Computed values

LaV2Si2C [P4/mmm, tetragonal], keeping the LaW2Si2C lattice
functional: DFT (r2SCAN)
DOS near EF (about ±0.2 eV): 0.675 states/eV per atom

SrIn4Ge3 [P4/mmm, tetragonal]
functional: SevenNet-0 (machine-learned potential)
incompressibility: 39 GPa

Mg2ZrNi4Ge [P4/mmm, tetragonal]
functional: hybrid DFT (HSE06)
remark: without LO-TO splitting
highest optical phonon frequency at Γ: 357 1/cm

Co4CuAl5 [R-3m, rhombohedral], biaxially strained by +3% in the (0001) plane
functional: CHGNet 0.3.0 (machine-learned potential)
average volume per atom: 12.3 Å³ per atom